First-principles data

crystal & system & theory & result \\
\hline
CuAl2-type diiron boride & cobalt incorporated on the iron sublattice, 1 of 16 replaced & PBEsol & substitution energy 0.05 eV \\
Mo$_{2}$S$_{6}$W & neutral antisite tungsten on the molybdenum sublattice in a sheet, supercell size: 36 atoms, reference: pure elements & PET-MAD-S 1.6 (machine-learned potential) & formation energy E$_{f}$ 0.21 eV \\